Crystal, Symmetry, Method, Remark, Average electron effective mass [m_0]
lead cadmium sulfide (PbCd5S6), R3, optPBE-vdW, -, 0.26
silver mercury aluminum telluride (AgHg2AlTe4), I-42m, OFR2, -, 0.04
KHTe, P21/m, DFT-HSE06, -, 0.37
barium calcium sulfide (Ba2CaS3), Immm, DFT-r2SCAN, doubtful, 0.44
Ag2AlBTeSe3, P1, DFT-r2SCAN, -, 0.17
CuC2N3, Cmcm, TPSS, -, 0.44
AgCuZnSiTeSe3, P1, DFT-r2SCAN, -, 0.13
Al4As3Sb, R3m, DFT-r2SCAN, -, 0.32
KCaScF6, P-6, DFT-r2SCAN, doubtful, 7.69
potassium sodium lithium phosphide (KNaLiP), R3m, DFT-r2SCAN, -, 0.18
KGaGeS4, I-4, DFT-PBEsol, -, 0.47
gold gallium selenide (AuGaSe2), I-42d, DFT-HSE06, doubtful: the gap is so narrow that the bands may be inverted, 0.04
ordered Mg0.2Cd0.8S0.6Te0.4, R3m, HSEsol, -, 0.16
LiSiNO, Pmmn, BLYP, -, 0.44
SrCaMgPAs, Cmc21, DFT-r2SCAN, -, 0.36
ordered LiMg0.5Cd0.5Sb, P-4m2, TASK, doubtful, 0.25
Mg4HfGe3O12, P-1, DFT-r2SCAN, -, 0.44
HgCd2ZnTe4, I-4, MS-B86bl, -, 0.04
zirconium ruthenium telluride (ZrRuTe), F-43m, DFT-r2SCAN, -, 0.43
BaMg2P2O8, P-3, DFT-PBEsol, -, 0.50
Sc3BiSe4Cl4, Cm, HSE06+D3(BJ), -, 0.73
BaCu2SiTe3Se, Cm, DFT-HSE06, -, 0.39
ZnC4H4Se2S2, C2, DFT-r2SCAN, doubtful, 1.75
rubidium rhodium sulfide (RbRhS2), P-3m1, DFT-PBEsol, -, 0.42